First-principles data

formula  symmetry  method  result
tetragonal CuInSiTe₄  I4̄  r2SCAN+rVV10  B/G 1.90; longitudinal sound velocity 3.26 km s⁻¹; transverse sound velocity 1.81 km s⁻¹; mean sound speed 2.02 km s⁻¹; Debye characteristic temperature 191 K; κL,min 0.39 W/mK
hexagonal LaRh₃PtB  P6/mmm  r²SCAN  rhodium electric field gradient (Vzz) -8.85 ×10²¹ V/m²; Rh quadrupolar asymmetry parameter ηQ 0.70; boron electric field gradient (Vzz) -0.48 ×10²¹ V/m²; B quadrupolar asymmetry parameter ηQ 0.00; unsigned quadrupole coupling constant (QCC) of B 0.469 MHz; position of the highest-frequency peak in the boron NQR spectrum 0.235 MHz
monoclinic SrCaPu₂Te₄  P2/m  HSE06  theoretical bandgap energy 0.00 eV
hexagonal BaAgZn  P6̄m2  r²SCAN  Bader volume averaged over Ba sites 29.6 Å3; Bader volume averaged over Ag sites 31.3 Å3; Bader volume averaged over Zn sites 26.0 Å3
hexagonal SrPd₆Bi₄  P6̄m2  r²SCAN  Im ε_inter at ħω = 3 eV 9.5; Im ε_inter at ħω = 5 eV 6.8
Y2MnCoSi2  P-4m2  r²SCAN  Im ε_inter at ħω = 0.5 eV 20; Im ε_inter at ħω = 0.75 eV 25; Im ε_inter at ħω = 1 eV 29; Im ε_inter at ħω = 1.25 eV 26; Im ε_inter at ħω = 1.5 eV 19; Im ε_inter at ħω = 2 eV 16
orthorhombic RhAl₅  Pmma  r²SCAN  average volume per atom 16.4 Å^3/atom
tetragonal Ca₂ZrIr₄Ge₃  P4̄m2  r²SCAN  Bader volume averaged over Ca sites 13.2 Å3; Bader volume averaged over Zr sites 14.0 Å3; Bader volume averaged over Ir sites 24.6 Å3; Bader volume averaged over Ge sites 16.3 Å3